Relaxed structures from a DFT study of interstitial O at the As core of the perfect 60° dislocation in GaAs (F-43m)

They can include metastable forms and reference structures, such as a clean host or a free molecule. Learned potentials proposed many of the starting structures, and made any amorphous part.

The defect in the dipole's cell (As288Ga288O), relaxed in r2SCAN:
577
Lattice="18.9511 -19.7375 -0.8986 22.6495 19.7375 0.508 0 0 16.0337" pbc="T T T"
As 24.831 -0.433 -0.232
As 23.033 -3.713 0.012
Ga 18.382 -2.932 -0.024
Ga 25.334 -2.868 0.013
Ga 23.193 -6.176 0.141
As 16.142 -3.783 0.05
As 20.636 -16.868 0.209
Ga 23.015 -16.03 0.202
As 23.183 -13.562 0.233
Ga 25.544 -12.761 0.246
As 25.606 -10.271 0.228
Ga 20.935 -9.464 0.222
As 20.89 -7.004 0.165
As 27.962 -6.916 0.202
Ga 16.287 -6.22 0.22
As 30.343 -3.436 0.186
Ga 16.119 -16.039 0.269
As 16.274 -13.585 0.329
Ga 18.58 -12.751 0.266
As 18.631 -10.296 0.268
Ga 27.95 -9.433 0.262
Ga 30.305 -5.995 0.268
Ga 14.076 -9.48 0.398
As 14.028 -7.057 0.409
As 11.789 -10.274 0.518
Ga 11.757 -3.042 0.477
Ga 32.88 -2.74 0.493
Ga 9.5 -6.285 0.634
As 7.191 -7.014 0.729
As 9.516 -3.891 0.741
As 11.654 -0.644 0.664
As 40.415 -0.444 0.665
As 33.498 -0.316 0.739
Ga 35.909 0.445 0.695
As 36.455 2.87 0.84
Ga 5.173 -2.856 0.872
Ga 8.183 0.294 0.982
Ga 1.184 0.434 1.049
Ga 32.137 3.981 1.01
Ga 34.444 7.056 0.966
As 5.732 -0.446 1.064
As 8.773 2.735 1.127
As 29.901 3.123 1.145
As 32.132 6.371 1.063
Ga 11.269 3.428 1.214
As 11.291 5.991 1.221
Ga 27.566 7.092 1.242
Ga 29.83 10.313 1.169
Ga 13.633 6.89 1.311
As 13.652 9.42 1.266
As 27.536 9.513 1.259
Ga 15.995 10.251 1.344
Ga 25.33 13.583 1.341
As 13.899 0.106 1.355
Ga 25.447 3.748 1.41
As 18.367 6.076 1.404
As 25.318 6.193 1.352
Ga 20.678 6.938 1.4
As 20.653 9.409 1.375
Ga 22.96 10.263 1.351
As 16.063 12.744 1.351
As 23.024 12.722 1.381
Ga 18.422 13.544 1.395
As 25.504 16.034 1.422
As 16.184 2.607 1.478
As 23.213 2.858 1.502
Ga 18.476 3.587 1.496
As 18.619 16.011 1.458
Ga 20.993 16.855 1.466
As 21.377 -0.451 1.749
Ga 16.83 0.115 1.731
Ga 23.63 0.421 1.728
O 15.308 -1.096 1.794
As 28.28 -0.355 1.767
As 19.548 -3.736 2.03
Ga 21.817 -2.89 1.988
As 26.614 -3.653 2.061
Ga 15.158 -2.989 2.125
Ga 28.958 -2.768 2.117
Ga 30.27 0.914 2.057
Ga 19.531 -16.03 2.221
Ga 22.037 -12.74 2.239
As 22.097 -10.275 2.229
Ga 24.425 -9.453 2.222
As 17.44 -7.027 2.231
As 24.397 -6.977 2.161
Ga 19.719 -6.188 2.163
Ga 26.722 -6.133 2.182
As 17.194 -16.888 2.26
As 19.708 -13.572 2.263
Ga 15.182 -12.732 2.349
As 29.113 -10.316 2.281
Ga 17.493 -9.472 2.278
As 31.479 -6.895 2.301
As 15.206 -10.298 2.384
Ga 12.939 -6.218 2.446
Ga 33.856 -6.13 2.449
Ga 10.66 -9.469 2.542
As 12.899 -3.785 2.457
As 34.016 -3.643 2.503
As 10.658 -7.059 2.601
Ga 36.452 -2.868 2.568
As 36.963 -0.435 2.687
Ga 39.346 0.415 2.679
Ga 6.083 -6.194 2.755
Ga 8.477 -3.063 2.803
Ga 32.567 0.737 2.786
As 6.174 -3.766 2.853
Ga 35.459 3.796 2.864
As 35.537 6.219 2.947
As 2.267 -0.422 3.04
As 33.168 3.093 2.982
As 9.035 -0.692 3.096
Ga 4.652 0.427 3.056
As 5.189 2.86 3.102
Ga 7.629 3.621 3.13
Ga 31.005 7.143 3.09
As 30.985 9.548 3.149
Ga 28.764 3.922 3.166
As 7.746 6.114 3.153
As 28.725 6.33 3.228
Ga 10.123 6.892 3.208
Ga 12.486 10.308 3.247
As 12.561 2.791 3.321
As 14.867 6.078 3.335
As 24.113 9.453 3.346
Ga 26.395 10.311 3.278
As 26.433 12.746 3.328
As 26.603 2.922 3.42
Ga 14.945 3.577 3.404
As 21.876 6.15 3.409
Ga 17.189 6.936 3.388
Ga 24.156 7.005 3.358
As 17.173 9.419 3.355
Ga 19.501 10.246 3.377
As 19.57 12.714 3.396
Ga 21.899 13.554 3.393
Ga 24.431 16.883 3.438
As 19.763 2.834 3.519
Ga 22.035 3.696 3.488
As 22.095 16.013 3.459
Ga 12.996 0.337 3.553
Ga 20.215 0.404 3.733
Ga 27.053 0.505 3.719
As 17.988 -0.514 3.818
As 24.835 -0.429 3.777
As 23.035 -3.711 4.023
Ga 25.337 -2.865 4.022
Ga 18.424 -2.937 4.061
As 20.637 -16.866 4.217
Ga 23.015 -16.03 4.21
As 23.185 -13.562 4.241
As 25.606 -10.273 4.235
Ga 20.934 -9.461 4.231
As 20.89 -7.001 4.176
As 27.962 -6.917 4.209
Ga 23.194 -6.174 4.15
As 16.196 -3.812 4.171
As 30.343 -3.436 4.193
Ga 16.117 -16.038 4.277
As 16.273 -13.584 4.339
Ga 25.547 -12.764 4.254
Ga 18.578 -12.748 4.274
As 18.63 -10.293 4.279
Ga 27.951 -9.436 4.268
Ga 16.309 -6.246 4.261
Ga 30.305 -5.995 4.274
Ga 14.078 -9.486 4.407
As 14.04 -7.066 4.428
Ga 11.672 -3.005 4.445
As 11.787 -10.27 4.524
Ga 32.878 -2.74 4.499
As 11.059 -0.663 4.501
Ga 9.488 -6.352 4.635
As 7.174 -7.037 4.734
As 40.423 -0.443 4.671
As 33.494 -0.316 4.745
Ga 35.904 0.446 4.7
As 9.49 -3.973 4.758
As 36.454 2.87 4.847
Ga 5.175 -2.855 4.882
Ga 32.137 3.982 5.017
Ga 34.443 7.059 4.971
As 5.692 -0.435 5.08
Ga 8.111 0.35 5.085
Ga 1.198 0.434 5.051
As 32.131 6.371 5.071
As 8.793 2.766 5.151
As 29.901 3.123 5.153
Ga 27.563 7.086 5.249
Ga 29.821 10.295 5.174
Ga 11.296 3.531 5.279
As 11.288 6.053 5.258
Ga 13.647 6.908 5.319
As 13.658 9.433 5.273
As 27.528 9.505 5.266
Ga 16.001 10.26 5.35
Ga 25.336 13.589 5.348
Ga 25.447 3.748 5.418
As 18.4 6.139 5.409
As 25.314 6.192 5.359
Ga 20.706 6.974 5.409
As 20.668 9.435 5.382
Ga 22.973 10.277 5.358
As 23.031 12.733 5.388
As 16.066 12.75 5.358
Ga 18.426 13.548 5.402
As 25.507 16.039 5.427
As 14.459 -0.556 5.511
As 16.246 2.823 5.461
As 23.213 2.86 5.51
Ga 18.552 3.673 5.495
As 18.622 16.014 5.465
Ga 20.997 16.857 5.474
Ga 16.678 0.383 5.697
Ga 23.647 0.426 5.746
As 21.401 -0.449 5.774
As 28.28 -0.353 5.777
Ga 21.84 -2.888 6.011
As 19.579 -3.746 6.08
As 26.616 -3.65 6.069
Ga 14.949 -2.939 6.091
Ga 28.96 -2.767 6.126
Ga 30.271 0.915 6.069
Ga 19.527 -16.028 6.226
Ga 22.034 -12.736 6.244
As 22.097 -10.272 6.236
Ga 24.425 -9.45 6.228
As 24.399 -6.975 6.169
Ga 19.73 -6.197 6.186
Ga 26.723 -6.129 6.188
As 17.191 -16.888 6.266
As 19.706 -13.57 6.269
As 29.111 -10.296 6.298
Ga 17.497 -9.482 6.297
As 17.454 -7.041 6.264
As 31.481 -6.889 6.309
Ga 15.182 -12.732 6.36
As 15.206 -10.298 6.396
Ga 12.883 -6.261 6.439
As 12.763 -3.847 6.432
Ga 33.858 -6.127 6.457
As 34.016 -3.64 6.51
Ga 10.643 -9.505 6.556
As 10.62 -7.106 6.618
Ga 36.45 -2.867 6.574
As 36.959 -0.434 6.691
Ga 39.338 0.416 6.678
Ga 6.084 -6.196 6.764
Ga 8.473 -3.078 6.806
Ga 32.569 0.737 6.796
As 6.169 -3.765 6.864
Ga 35.459 3.796 6.871
As 33.168 3.094 6.99
As 35.536 6.22 6.954
As 9.035 -0.704 7.134
As 2.263 -0.417 7.056
Ga 4.643 0.437 7.085
As 5.188 2.867 7.115
Ga 7.63 3.632 7.148
Ga 30.997 7.128 7.099
Ga 28.761 3.916 7.175
As 7.747 6.124 7.168
As 28.718 6.322 7.237
Ga 10.119 6.923 7.24
As 30.968 9.529 7.158
As 12.649 2.719 7.277
Ga 12.488 10.316 7.257
Ga 26.398 10.312 7.287
As 26.434 12.747 7.336
Ga 13.132 0.24 7.376
As 26.599 2.919 7.429
Ga 14.978 3.63 7.42
As 14.874 6.117 7.353
As 21.883 6.158 7.418
Ga 17.203 6.958 7.4
Ga 24.162 7.009 7.368
As 17.18 9.436 7.365
As 24.116 9.457 7.355
Ga 19.509 10.258 7.386
As 19.574 12.723 7.405
Ga 21.904 13.56 7.402
Ga 24.437 16.886 7.449
As 19.767 2.853 7.527
Ga 22.041 3.703 7.498
As 22.1 16.018 7.468
As 17.924 -0.455 7.729
Ga 20.179 0.41 7.721
Ga 27.056 0.504 7.733
As 24.84 -0.431 7.794
As 23.046 -3.712 8.042
Ga 18.355 -2.889 8.029
Ga 25.345 -2.866 8.037
As 16.119 -3.762 8.113
As 20.628 -16.865 8.222
Ga 23.003 -16.021 8.216
As 23.179 -13.556 8.246
As 25.606 -10.264 8.241
Ga 20.938 -9.466 8.245
As 20.898 -7.007 8.195
As 27.962 -6.903 8.218
Ga 23.2 -6.176 8.163
As 30.346 -3.434 8.202
Ga 16.118 -16.041 8.286
As 16.275 -13.587 8.348
Ga 18.581 -12.754 8.286
Ga 25.539 -12.753 8.26
As 18.635 -10.3 8.294
Ga 27.946 -9.414 8.277
Ga 16.283 -6.204 8.25
Ga 30.308 -5.992 8.284
Ga 14.073 -9.476 8.414
As 14.022 -7.052 8.426
As 11.144 -0.623 8.41
As 11.787 -10.278 8.536
Ga 11.65 -3 8.452
Ga 32.881 -2.739 8.509
As 7.169 -7.036 8.747
Ga 9.481 -6.348 8.652
As 40.403 -0.442 8.674
Ga 35.909 0.446 8.711
As 9.475 -3.962 8.778
As 33.499 -0.315 8.755
Ga 5.178 -2.85 8.898
As 36.454 2.87 8.856
Ga 32.137 3.979 9.027
Ga 34.444 7.053 8.982
As 5.707 -0.433 9.095
Ga 8.145 0.349 9.134
Ga 1.165 0.438 9.051
As 32.131 6.368 9.08
As 8.808 2.765 9.155
As 29.901 3.121 9.163
Ga 11.346 3.461 9.249
As 11.303 6.016 9.247
Ga 29.818 10.293 9.185
Ga 13.642 6.924 9.33
Ga 27.562 7.084 9.259
As 13.657 9.444 9.284
As 27.526 9.504 9.277
Ga 25.446 3.746 9.428
As 18.404 6.147 9.42
As 25.314 6.191 9.37
Ga 20.71 6.979 9.418
As 20.671 9.44 9.391
Ga 16.003 10.265 9.361
Ga 22.976 10.28 9.368
As 23.033 12.736 9.397
As 16.066 12.754 9.368
Ga 18.426 13.551 9.412
Ga 25.338 13.59 9.359
As 25.511 16.04 9.438
As 14.478 -0.558 9.463
As 16.249 2.829 9.47
As 23.211 2.861 9.52
Ga 18.552 3.683 9.505
As 18.618 16.016 9.473
Ga 20.992 16.856 9.48
Ga 16.695 0.383 9.674
As 21.373 -0.444 9.77
As 28.283 -0.355 9.789
Ga 23.628 0.423 9.75
As 19.54 -3.725 10.049
Ga 21.813 -2.883 10.007
As 26.622 -3.651 10.083
Ga 14.947 -2.93 10.096
Ga 28.964 -2.768 10.137
Ga 30.272 0.914 10.083
Ga 19.529 -16.033 10.239
As 22.101 -10.279 10.248
Ga 24.427 -9.452 10.239
As 24.403 -6.977 10.18
Ga 19.714 -6.181 10.182
Ga 26.726 -6.13 10.203
As 17.192 -16.89 10.278
As 19.708 -13.576 10.282
Ga 22.037 -12.743 10.257
As 29.11 -10.292 10.291
Ga 17.491 -9.468 10.298
As 17.436 -7.021 10.253
As 31.481 -6.89 10.321
Ga 15.182 -12.731 10.366
As 15.205 -10.296 10.399
Ga 12.876 -6.25 10.446
As 12.755 -3.831 10.442
Ga 33.859 -6.128 10.47
As 34.017 -3.641 10.521
Ga 10.642 -9.505 10.564
As 10.618 -7.105 10.629
Ga 36.452 -2.867 10.586
As 36.962 -0.434 10.704
Ga 39.344 0.415 10.696
Ga 6.087 -6.187 10.777
Ga 8.49 -3.051 10.835
Ga 32.571 0.736 10.804
As 6.181 -3.753 10.879
Ga 35.46 3.795 10.882
As 2.225 -0.418 11.046
As 33.17 3.093 11
As 35.538 6.218 10.965
Ga 4.583 0.448 11.056
As 5.177 2.868 11.109
Ga 7.62 3.636 11.147
Ga 30.996 7.127 11.108
As 9.022 -0.664 11.217
Ga 28.759 3.914 11.184
As 7.742 6.129 11.163
As 28.717 6.321 11.246
Ga 10.113 6.929 11.212
As 30.968 9.529 11.167
Ga 13.239 0.273 11.329
As 12.647 2.73 11.292
Ga 12.488 10.315 11.27
Ga 26.398 10.315 11.297
As 26.437 12.751 11.347
As 26.598 2.918 11.439
Ga 14.972 3.642 11.419
As 14.872 6.124 11.36
As 21.88 6.157 11.429
Ga 17.203 6.959 11.411
Ga 24.159 7.009 11.378
As 17.178 9.436 11.376
As 24.116 9.458 11.365
Ga 19.508 10.256 11.396
As 19.572 12.722 11.414
Ga 21.901 13.558 11.411
As 19.762 2.852 11.537
Ga 22.036 3.701 11.509
As 22.092 16.015 11.474
Ga 24.425 16.883 11.453
As 17.899 -0.455 11.739
Ga 20.16 0.407 11.73
Ga 27.05 0.502 11.738
As 24.831 -0.432 11.796
As 23.036 -3.712 12.036
Ga 18.355 -2.888 12.026
Ga 25.337 -2.866 12.039
As 16.121 -3.76 12.114
As 20.635 -16.869 12.234
Ga 23.013 -16.032 12.228
Ga 20.936 -9.466 12.246
As 20.892 -7.007 12.187
As 27.964 -6.915 12.229
Ga 23.194 -6.175 12.166
As 30.346 -3.435 12.213
Ga 16.118 -16.039 12.296
As 23.185 -13.564 12.258
Ga 18.579 -12.751 12.292
Ga 25.545 -12.76 12.268
As 18.631 -10.296 12.294
As 25.607 -10.27 12.252
Ga 27.951 -9.432 12.288
Ga 16.283 -6.202 12.256
Ga 30.307 -5.994 12.295
As 16.273 -13.585 12.356
Ga 14.074 -9.479 12.418
As 14.025 -7.056 12.425
As 11.27 -0.636 12.36
As 11.787 -10.275 12.546
Ga 11.649 -3.049 12.492
Ga 32.881 -2.74 12.519
Ga 9.483 -6.34 12.661
As 40.416 -0.445 12.691
Ga 35.908 0.445 12.721
As 7.172 -7.035 12.757
As 9.458 -3.957 12.81
As 33.497 -0.316 12.765
Ga 5.161 -2.857 12.906
As 36.455 2.869 12.866
Ga 32.137 3.979 13.036
Ga 34.444 7.055 12.991
As 5.605 -0.427 13.055
Ga 1.186 0.434 13.075
As 8.756 2.744 13.142
As 32.131 6.369 13.089
Ga 7.98 0.317 13.19
As 29.901 3.121 13.171
Ga 11.261 3.545 13.211
As 11.276 6.061 13.226
Ga 29.818 10.295 13.193
Ga 13.639 6.9 13.348
Ga 27.56 7.084 13.268
As 13.655 9.428 13.298
As 27.526 9.504 13.286
Ga 25.442 3.745 13.437
As 18.395 6.137 13.432
As 25.312 6.19 13.379
Ga 20.702 6.972 13.428
As 20.665 9.433 13.401
Ga 15.998 10.255 13.374
Ga 22.971 10.275 13.378
As 16.064 12.747 13.379
As 23.027 12.731 13.406
Ga 18.424 13.546 13.423
Ga 25.332 13.587 13.368
As 25.496 16.036 13.443
As 14.434 -0.539 13.496
As 16.239 2.83 13.472
As 23.207 2.858 13.53
Ga 18.55 3.673 13.52
As 18.62 16.012 13.484
Ga 20.994 16.855 13.492
Ga 16.653 0.4 13.676
As 21.374 -0.451 13.77
As 28.28 -0.355 13.794
Ga 23.626 0.421 13.755
As 19.558 -3.746 14.033
Ga 21.821 -2.889 14.009
As 26.615 -3.654 14.087
Ga 14.939 -2.911 14.078
Ga 28.958 -2.769 14.144
Ga 30.27 0.913 14.087
Ga 19.531 -16.031 14.247
Ga 24.425 -9.453 14.247
As 24.398 -6.978 14.186
Ga 19.72 -6.195 14.182
Ga 26.723 -6.133 14.209
As 17.194 -16.889 14.286
As 19.708 -13.573 14.288
Ga 22.038 -12.741 14.263
As 22.098 -10.276 14.253
As 29.112 -10.309 14.31
Ga 17.492 -9.474 14.303
As 17.441 -7.03 14.253
As 31.48 -6.893 14.329
Ga 15.181 -12.729 14.375
As 15.203 -10.294 14.408
Ga 12.886 -6.278 14.452
Ga 33.856 -6.13 14.477
As 12.783 -3.864 14.454
As 34.016 -3.642 14.53
Ga 10.642 -9.499 14.574
As 10.619 -7.099 14.639
Ga 36.451 -2.868 14.594
Ga 12.402 0.248 14.628
As 36.962 -0.435 14.713
Ga 39.344 0.415 14.703
Ga 6.079 -6.192 14.784
Ga 8.444 -2.961 14.834
Ga 32.569 0.736 14.813
As 6.17 -3.768 14.881
Ga 35.46 3.795 14.89
As 9.124 -0.663 15.035
As 33.169 3.093 15.009
As 35.537 6.219 14.973
As 2.256 -0.422 15.075
Ga 4.636 0.429 15.108
As 5.189 2.86 15.128
Ga 7.631 3.634 15.148
Ga 30.997 7.13 15.116
As 12.502 2.707 15.192
Ga 28.76 3.916 15.192
As 7.744 6.124 15.18
Ga 10.119 6.904 15.243
As 30.969 9.532 15.175
As 28.719 6.323 15.254
Ga 12.486 10.311 15.278
Ga 26.394 10.31 15.307
As 26.599 2.918 15.446
Ga 14.914 3.494 15.44
As 14.841 6.027 15.378
As 21.874 6.147 15.437
Ga 17.167 6.909 15.424
Ga 24.154 7.002 15.388
As 17.163 9.401 15.386
As 24.112 9.451 15.374
Ga 19.493 10.236 15.406
As 19.566 12.707 15.424
As 26.431 12.743 15.355
Ga 21.896 13.55 15.421
Ga 22.027 3.692 15.521
As 22.093 16.01 15.486
Ga 24.429 16.881 15.468
As 19.752 2.836 15.552
As 17.927 -0.509 15.693
Ga 20.172 0.397 15.732
Ga 27.05 0.502 15.745
